## Si_2Ge≡Ge• dangling bond with added F, near the SiO<sub>2</sub>/relaxed Si<sub>0.75</sub>Ge<sub>0.25</sub>(001) interface, 0.9 angstroms inside the Si<sub>0.75</sub>Ge<sub>0.25</sub> from interface 1
r²SCAN results
remark: one site in one model; the site was built around H, so may be tight; a lower structure may be missing; not checked against measurements
F binding energy (positive if bound) relative to interstitial F 7.1 Å into Si<sub>0.75</sub>Ge<sub>0.25</sub>, Fermi level at the Si<sub>0.75</sub>Ge<sub>0.25</sub> VBM: 1.92 eV
binding energy (bound if positive) versus interstitial F at a depth of 7.1 Å in Si<sub>0.75</sub>Ge<sub>0.25</sub>, Fermi energy at mid-gap of Si<sub>0.75</sub>Ge<sub>0.25</sub>: 2.17 eV
binding energy of F (positive for bound) referenced to the F interstitial 7.1 Å deep in Si<sub>0.75</sub>Ge<sub>0.25</sub>, E<sub>F</sub> at the conduction-band minimum of Si<sub>0.75</sub>Ge<sub>0.25</sub>: 1.66 eV